1. Co$_6$NbTa in #187, neutral vacancy on the cobalt sublattice (site 2 of 2), 24-atom cell, from the pure elements: PBEsol formation energy 2.14 eV
2. NbTaC$_2$ in #187: revPBE near-Fermi-level density of states (DOS, window half-width ≈ 0.4 eV) 0.395 states/eV per atom
3. As$_2$Se$_3$ (arsenic triselenide) in #166, isolated sheet, 2 layers: r2SCAN+rVV10 ionization energy 5.28 eV
4. Ni$_3$Nb in #59, (100) surface, 8.4 Å film: PET-MAD-S 1.6 (machine-learned potential) surface energy per unit area 2.44 J/m2